{"compound": "Ge4Si3", "space_group": "Cm, No. 8", "system": "C(Ge) (site 6 of 8), site fraction 1/24", "method": "r2SCAN", "substitution energy [eV]": 1.81}
{"compound": "Cr2MnO8W (100)", "space_group": "Cmmm, No. 65", "system": "slab thickness = 9.5 Å", "method": "PBEsol", "remark": "not the ground state", "work function [eV]": 5.34}
{"compound": "N2PU2 (10-11)", "space_group": "P-3m1, No. 164", "system": "slab thickness = 11.6 Å", "method": "PBEsol+SOC", "remark": "doubtful", "net moment [μB per atom]": 0.33}
{"compound": "HfMo4Ta5", "space_group": "P4/mmm, No. 123", "method": "HSE12", "computed band gap [eV]": 0.00}
{"compound": "AlC2STi4 (11-20)", "space_group": "P-6m2, No. 187", "system": "slab thickness = 7.8 Å", "method": "HISS", "remark": "doubtful: it includes the strain energy of another functional's geometry", "surface energy [J/m²]": 2.56}
{"compound": "Rh3W", "space_group": "P6_3/mmc, No. 194", "system": "Zr(W), site fraction 1/6", "method": "PBEsol", "remark": "doubtful: the average over energy may be far from the value at the Fermi level itself, and can even change the other way", "density of states within about 0.4 eV of the Fermi level [states/eV per atom]": 0.665}
{"compound": "SeTeZr", "space_group": "P6_3mc, No. 186", "system": "2D slab, 5-layer slab", "method": "r²SCAN+D3(BJ)", "electron affinity [eV]": 4.96}
{"compound": "Al4Cu2Ni3Pt", "space_group": "P3m1, No. 156", "method": "r²SCAN+rVV10", "energy of formation [eV per atom]": -0.43}